DFT results

monoclinic MgWO4(110) slab in C2/m by r2SCAN => surface energy 0.33 J/m²
tetragonal Cu2CdGe5S12(100) slab in I-4 by r2SCAN => surface energy 0.72 J/m²
triclinic LiCu5Mg3Zn4Al4Se16(11-2) slab in P1 by r2SCAN => surface energy 0.49 J/m²
RaTiO3 in Pbcm, (120) surface by r2SCAN => surface energy 0.57 J/m²
monoclinic BaCaPd4Si4(31-3) slab in C2 by r2SCAN => surface energy 1.01 J/m²
rhombohedral CoAl3O6(10-14) slab in R-3, no spin by r2SCAN => surface energy 1.90 J/m²
Si16C15O in Pm, (001) surface by r2SCAN (remark: may be polar) => surface energy 2.47 J/m²
monoclinic PbHfO3(100) slab in P21/c by r2SCAN => surface energy 0.07 J/m²
monoclinic Na2SnGeP2(11-1) slab in Pm by r²SCAN+rVV10 (remark: may be polar) => surface energy 0.70 J/m²
Ti2Si in Immm, (150) surface by r2SCAN => surface energy 2.01 J/m²
cubic CaPaF6(100) slab in Fm-3m by r2SCAN (remark: may be polar) => surface energy 0.90 J/m²
monoclinic BiGe3Te4(30-1) slab in Pm by optB86b-vdW => surface energy 0.40 J/m²